When the (001) surface of In2S3 (I41/amd) is calculated with DFT-r2SCAN, the specific surface energy is 0.2 J m-2.